Simulation summary

1. NiZnF5 [#5]: r²SCAN+U maximum magnetic moment on an individual atom 1.70 μB, saturation magnetic polarisation J_s 0.15 T, lowest energy among non-FM spin configurations, referenced to FM 1 meV per magnetic atom
2. delafossite CuYO2 [#166]: DFT (r2SCAN) formation enthalpy -2.6 eV per atom